## Rb2TiCl4Br2 (100) in I4/mmm, film thickness 14.3 Å
r²SCAN+D3(BJ)-ATM results
ionization potential: 7.02 eV

## WRuO4 (010) in Cmmm, film thickness 10.3 Å
r²SCAN+rVV10 results
remark: doubtful: it includes the strain energy of another functional's geometry
surface energy: 1.36 J/m2

## tetragonal AgGaS2, Zn on the Ag site (Zn_Ag), 25% Zn substitution
HSE06 results
calculated widest gap near the Fermi level: 1.617 eV
calculated gap between filled and empty levels: 0.000 eV
experiment: undoped AgGaS2 (chalcopyrite, I-42d): band gap 2.7 eV (298 K)

## Hf2Co5B4 in Fmmm, Ru substituting for Co (site 1 of 3), 1 in 15
HSE06 results
density of states within about 0.4 eV of the Fermi level: 0.232 states/eV per atom

## double perovskite La2ZnRhO6 (010), film thickness 8.5 Å
PBEsol results
calculated band gap: 0.00 eV

## MgHfSn2 (11-20) in R-3m, film thickness 8.3 Å
r²SCAN+SOC results
work function: 3.87 eV

## BaZn2Si2 (100) in I4/mmm, film thickness 6.7 Å
r2SCAN results
density of states within about 0.2 eV of the Fermi level: 0.310 states/eV per atom

## Ti8Si in I4/mmm
N12 results
density of states within about 0.2 eV of the Fermi level: 1.297 states/eV per atom